Computed values

- orthorhombic RbCu$_2$Br$_3$ in Cmcm, No. 63, Br-site S (4-fold site), 1 out of 12: SOGGA net spin moment of the cell 0.999 μB, largest spin moment on one atom 0.137 μB
- Li3CeSb2 in P-3m1, Cd substituting for Li (7-fold site), 1 in 27: r²SCAN+SOC (remark: doubtful: the moment doesn't fit the electron count, so bands are partly filled on this k-mesh) net spin moment of the cell 8.947 μB, largest spin moment on one atom 0.995 μB, largest orbital moment on one atom, in size 0.207 μB
- A-type yttrium(III) oxide, Y-site Ta, 1 out of 18: r²SCAN+rVV10 net spin moment of the cell 2 μB, largest spin moment on one atom 0.747 μB
- rhombohedral CaNi$_4$O$_8$ in R$\bar{3}$m, No. 166, O-site Si (site 1 of 2), 1 out of 16: MGGAC (remark: doubtful: the moment doesn't fit the electron count, so bands are partly filled on this k-mesh) net spin moment of the cell 8.801 μB, largest spin moment on one atom 1.690 μB
- Ruddlesden-Popper Ba2ZrO4 in I4/mmm, Ta substituting for Zr, 1 in 5: PBEsol (remark: doubtful) net spin moment of the cell 0.108 μB, largest spin moment on one atom 0.018 μB
- orthorhombic ordered Cd$_{0.875}$Zn$_{0.125}$S in Amm2, No. 38, S-site P (site 1 of 6), 1 out of 16: LDA (remark: doubtful) net spin moment of the cell 0.325 μB, largest spin moment on one atom 0.181 μB
- monoclinic KN$_2$O$_2$SF$_5$ in P2$_1$/m, No. 11, S-site Cl, 1 out of 4: LDA net spin moment of the cell 1 μB, largest spin moment on one atom 0.563 μB
- orthorhombic Li$_3$RhH$_4$ in Cmcm, No. 63, Rh-site Fe, 1 out of 8: r2SCAN net spin moment of the cell 1 μB, largest spin moment on one atom 1.396 μB